* ReMgC₂ (P6₃/mmc): r²SCAN, from the Fermi surface mean plasma frequency 4.07 eV
* GaIn₈Ag₃ (C2): DFT-r2SCAN spectral width of the hyperbolic region 0.00 eV, chroma in the L*a*b* color space 1, L* 92, a* (CIE 1976 L*a*b*) 0.00, colour coordinate b* 1, minimum ħω_p over polarizations 3.80 eV
* HfBi (Pnma): r²SCAN, intrinsic part, bands filled at 300 K (remark: without its moments) SHC for spin along the spin-current direction (r2SCAN) 385 ħ/e S/cm, spin-Hall conductivity (SHC) at the r²SCAN level -445 ħ/e S/cm
* aluminum orthoborate (AlBO₃) (P6₃22): DFT-r2SCAN density ρ 3.53 g/cm3, decomposition energy (negative if stable) 102 meV per atom, atomization energy per atom 6.52 eV atom⁻¹
* SnCs₅As₃ (Pnma): r²SCAN+rVV10 shear modulus G 7.2 GPa, Young's modulus of elasticity 18.9 GPa
* MnTa₂B₂ (P4/mbm), (201) facet: DFT-r2SCAN surface energy per unit area 3.11 J/m2
* Na2PtH4 (I4/mmm): PBE0 net magnetization 0.00 μ_B/atom
* Ge₄S₅ (I4/m), start: r²SCAN: G0W0 from r²SCAN G0W0 electron lifetime at 2 eV 14.6 fs, single-shot GW inelastic MFP of excited electrons at 2 eV 8.4 nm, τ_h at 2 eV (G₀W₀) 6.6 fs, hot-hole inelastic mean free path λ_h at 2 eV from one-shot GW 2.3 nm, single-shot GW inelastic MFP of excited electrons at 5 eV 1.6 nm
* cristobalite-like boron phosphate, temperature: 300: DFT-r2SCAN largest eigenvalue of κ_lat (r2SCAN, phonon BTE, T = 300 K) 57.95 W/m-K, isotropic average of the lattice thermal conductivity tensor at 300 K without isotopic disorder (phonon Boltzmann equation, r2SCAN meta-GGA) 55.41 W/m-K, Γ_4ph/Γ_total of heat-carrying phonons at 300 K (r2SCAN, BTE) 7.4 %, phonon mean free path at 50% cumulative lattice thermal conductivity at 300 K (BTE, r2SCAN) 53.2 nm, BTE-calculated LTC along the a axis at 300 K using r2SCAN 57.95 W/m-K, lattice thermal conductivity along the b axis at 300 K (BTE, r2SCAN) 57.95 W/m-K
* Rb₃Ca₂W₂O₁₂As (C2/c), temperature: 300: DFT-HSE06 largest eigenvalue of the κ_l tensor at 300 K (HSE06 + BTE) 1.08 W/m-K, mean phonon thermal conductivity κ_ph at 300 K for isotopically pure material (Boltzmann transport, HSE06) 0.87 W/m-K, four-phonon scattering fraction for heat-carrying phonons at 300 K (BTE, HSE06) 25.8 %, mean free path above which phonons carry half of the heat at 300 K (Boltzmann transport, HSE06) 8.3 nm, lattice thermal conductivity along the a axis at 300 K from the Boltzmann transport equation with HSE06 0.94 W/m-K, κ_ph,b (300 K, HSE06 BTE) 0.68 W/m-K
* Al₂W₂Ti₃Hf (Pn3̄m): DFT-r2SCAN shear modulus G 63 GPa, Young's modulus of elasticity 167 GPa
* YCBr (C2/m): r²SCAN+D4 density ρ 4.59 g/cm3, decomposition energy (negative if stable) -6 meV per atom, DOS at E_F 0.25 per eV per atom
* Ca₂O (P4₂/mnm): DFT-r2SCAN net magnetization 0.00 μ_B/atom
* BaMgMo3O8 (P63mc): r²SCAN+U bulk modulus K 94 GPa
* Bi₂Sb₂Te₃ (R3̄m): r²SCAN+rVV10 enthalpy of formation -0.18 eV atom⁻¹
* RuLa₃NaO₆ (R3̄c): DFT-PBEsol density ρ 7.22 g/cm3, decomposition energy (negative if stable) 67 meV per atom